{"compound": "RbZr2N3", "space_group": "P-3m1", "system": "neutral N vacancy, N-rich", "method": "r²SCAN", "E_form [eV]": 3.82}
{"compound": "ordered Hg0.45Cd0.45Zn0.1Te0.2S0.8", "space_group": "P2", "system": "neutral Cd-site vacancy, Cd-rich conditions", "method": "r2SCAN+rVV10", "E_form [eV]": 3.27}
{"compound": "KZr2N3", "space_group": "I4/mmm", "system": "neutral N vacancy, N-rich", "method": "GGA-PBEsol", "E_form [eV]": 3.19}
{"compound": "Mn4VN5", "space_group": "I4/m", "system": "neutral N-site vacancy, N-rich conditions", "method": "r²SCAN", "E_form [eV]": 1.03}
{"compound": "NiAsP", "space_group": "Cc", "system": "neutral Ni-site vacancy, Ni-rich conditions", "method": "r²SCAN", "E_form [eV]": 2.52}
{"compound": "Sc4SiS2", "space_group": "Cmcm", "system": "neutral S vacancy, S-rich", "method": "r²SCAN", "E_form [eV]": 4.70}
{"compound": "Gd2V2O2Se3", "space_group": "C2/m", "system": "neutral vanadium-site vacancy, V-rich conditions", "method": "r²SCAN", "E_form [eV]": 1.65}
{"compound": "ZnSc2Se4", "space_group": "Pnma", "system": "neutral Se vacancy, Se-rich", "method": "r²SCAN", "E_form [eV]": 3.59}
{"compound": "Ru2AlB2", "space_group": "Cmmm", "system": "neutral Al-site vacancy, Al-rich conditions", "method": "r²SCAN", "E_form [eV]": 1.40}
{"compound": "SiB2N3", "space_group": "P-6", "system": "neutral N vacancy, N-rich", "method": "r²SCAN", "E_form [eV]": 4.48}
{"compound": "Hf2PdPtAlSb", "space_group": "R3m", "system": "neutral Pt-site vacancy, Pt-rich conditions", "method": "r²SCAN", "E_form [eV]": 4.46}
{"compound": "MgHf(BO3)2", "space_group": "R-3", "system": "neutral O vacancy, O-rich", "method": "r²SCAN", "E_form [eV]": 6.92}